Calculated properties

CaMgPN3 [Cm], 2 + 2 superlattice by DFT-r2SCAN -> mean Mg–neighbor distance (4 nearest neighbors) 2.231 Å, mean Ca–neighbor distance (4 nearest neighbors) 2.328 Å